DFT results

CCSD(T)//ωB97X-D3(BJ) gives the gas-phase dissociation SiCl(NMe2) → Si(NMe2) + Cl (remark: not checked against measurements) a 0 K bond dissociation energy of 4.47 eV.
PBE0-D3(BJ)//ωB97X-D3(BJ) gives the gas-phase dissociation Ru(EtCp)Et(CO) → Ru(EtCp)(CO) + C2H5 (remark: not checked against measurements) a 0 K bond dissociation energy of 2.90 eV.
B2GP-PLYP-D3(BJ)//ωB97X-D3(BJ) predicts that cleavage of the ReF4–O bond in gas-phase ReOF4 (remark: not checked against measurements) has a 0 K bond dissociation energy of 6.51 eV.
ωB97M-V//ωB97X-D3(BJ) gives the gas-phase dissociation GeMeF → GeF + CH3 (remark: not checked against measurements) a 0 K bond dissociation energy of 2.78 eV.
CCSD(T)//ωB97X-D3(BJ) predicts that the gas-phase dissociation ReO(OMe) → ReO + OCH3 (remark: not checked against measurements; some of this molecule's thresholds have a large triples correction; a ground state's spin is unsure; lacks the spin-orbit correction) has a 0 K bond dissociation energy of 4.63 eV.
r2SCAN-D4//ωB97X-D3(BJ) predicts that loss of the allyl radical from gaseous Pd(C3H5) (remark: not checked against measurements) has a 0 K bond dissociation energy of 1.98 eV.
ωB97M-V//ωB97X-D3(BJ) predicts that the gas-phase dissociation InMe2(NEt2) → InMe(NEt2) + CH3 (remark: not checked against measurements) has a 0 K bond dissociation energy of 2.76 eV.
PBE0-D3(BJ)//ωB97X-D3(BJ) predicts that the loss of one P atom from P(SH) to give SH in the gas phase (remark: not checked against measurements; a ground state's spin is unsure) has a 0 K bond dissociation energy of 2.86 eV.
r2SCAN-D4//ωB97X-D3(BJ) gives the gas-phase dissociation TeH(OSiMe3) → Te(OSiMe3) + H (remark: not checked against measurements) a 0 K bond dissociation energy of 2.53 eV.
ωB97M-V//ωB97X-D3(BJ) gives the gas-phase dissociation ZrCpF → ZrF + Cp (remark: not checked against measurements; a ground state's spin is unsure) a 0 K bond dissociation energy of 4.56 eV.
ωB97M-V//ωB97X-D3(BJ) gives the gas-phase dissociation HfCp2Me2 → HfCp2Me + CH3 (remark: not checked against measurements) a 0 K bond dissociation energy of 2.95 eV.
r2SCAN-D4//ωB97X-D3(BJ) predicts that the gas-phase dissociation GeH3(OtBu) → GeH3 + OtBu (remark: not checked against measurements) has a 0 K bond dissociation energy of 3.48 eV.
r2SCAN-D4//ωB97X-D3(BJ) predicts that cleavage of the IrO2F–F bond in gas-phase IrO2F2 (remark: not checked against measurements) has a 0 K bond dissociation energy of 2.54 eV.
r2SCAN-D4//ωB97X-D3(BJ) predicts that the gas-phase dissociation MoF5(NH2) → MoF4(NH2) + F (remark: not checked against measurements) has a 0 K bond dissociation energy of 3.63 eV.
CCSD(T)//ωB97X-D3(BJ) gives the gas-phase diatomic NbH dissociating to Nb + H (remark: not checked against measurements) a 0 K bond dissociation energy of 2.69 eV.
ωB97M-V//ωB97X-D3(BJ) predicts that cleavage of the P(OH)–O bond in gas-phase PO(OH) (remark: not checked against measurements) has a 0 K bond dissociation energy of 7.21 eV.
ωB97M-V//ωB97X-D3(BJ) gives the gas-phase dissociation MgCl(OMe) → MgCl + OCH3 (remark: not checked against measurements) a 0 K bond dissociation energy of 4.03 eV.
CCSD(T)//ωB97X-D3(BJ) gives the gas-phase dissociation CoF3 → CoF2 + F (remark: not checked against measurements) a 0 K bond dissociation energy of 3.12 eV.
PBE0-D3(BJ)//ωB97X-D3(BJ) gives the gas-phase dissociation InMe2(OCH2CF3) → InMe(OCH2CF3) + CH3 (remark: not checked against measurements) a 0 K bond dissociation energy of 2.57 eV.
B2GP-PLYP-D3(BJ)//ωB97X-D3(BJ) gives the gas-phase dissociation AlMe2(NH3) → AlMe(NH3) + CH3 (remark: not checked against measurements) a 0 K bond dissociation energy of 2.27 eV.
PBE0-D3(BJ)//ωB97X-D3(BJ) gives the gas-phase dissociation Hf(iPr)Cl3 → Hf(iPr)Cl2 + Cl (remark: not checked against measurements) a 0 K bond dissociation energy of 5.41 eV.
r2SCAN-D4//ωB97X-D3(BJ) predicts that the gas-phase dissociation Hf(OiPr) → Hf + OiPr (remark: not checked against measurements; an atom's spin-orbit lowering may be too small) has a 0 K bond dissociation energy of 5.22 eV.
B2GP-PLYP-D3(BJ)//ωB97X-D3(BJ) predicts that the gas-phase dissociation Al(NEtMe)2 → Al(NEtMe) + NEtMe (remark: not checked against measurements) has a 0 K bond dissociation energy of 2.01 eV.
r2SCAN-D4//ωB97X-D3(BJ) predicts that cleavage of the TeO2F–F bond in gas-phase TeO2F2 (remark: not checked against measurements) has a 0 K bond dissociation energy of 3.40 eV.
PBE0-D3(BJ)//ωB97X-D3(BJ) predicts that the gas-phase dissociation GaMe2(CH2SiMe3) → GaMe(CH2SiMe3) + CH3 (remark: not checked against measurements) has a 0 K bond dissociation energy of 3.14 eV.
r2SCAN-D4//ωB97X-D3(BJ) predicts that the gas-phase diatomic HfH dissociating to Hf + H (remark: not checked against measurements; an atom's spin-orbit lowering may be too small) has a 0 K bond dissociation energy of 2.80 eV.
B2GP-PLYP-D3(BJ)//ωB97X-D3(BJ) gives the gas-phase dissociation TiMe3 → TiMe2 + CH3 (remark: not checked against measurements) a 0 K bond dissociation energy of 2.70 eV.
PBE0-D3(BJ)//ωB97X-D3(BJ) predicts that the gas-phase dissociation AcOH → CH2C(O)OH + H (parent molecule: acetic acid) (remark: not checked against measurements) has a 0 K bond dissociation energy of 4.04 eV.
ωB97M-V//ωB97X-D3(BJ) predicts that the gas-phase dissociation InMe3(thf) → InMe2(thf) + CH3 (thf: tetrahydrofuran) (remark: not checked against measurements) has a 0 K bond dissociation energy of 2.87 eV.
r2SCAN-D4//ωB97X-D3(BJ) gives the gas-phase dissociation SiH3(dmp) → SiH3 + dmp (dmp: 3-dimethylaminopropyl) (remark: not checked against measurements) a 0 K bond dissociation energy of 3.31 eV.
r2SCAN-D4//ωB97X-D3(BJ) predicts that the gas-phase dissociation ZnMe2(NCMe) → ZnMe(NCMe) + CH3 (NCMe: acetonitrile) (remark: not checked against measurements) has a 0 K bond dissociation energy of 2.76 eV.
r2SCAN-D4//ωB97X-D3(BJ) gives the gas-phase dissociation Pd(allyl)2 → Pd(allyl) + allyl (remark: not checked against measurements) a 0 K bond dissociation energy of 3.00 eV.